Ge4Se3S (space group P-1), K on Ge's site, an ordered alloy, on the 2i site with 1 S + 2 Se neighbours at a mean 2.53 Å by r2SCAN+rVV10 → Bader charge of the K atom (defect charge -1) 0.77 e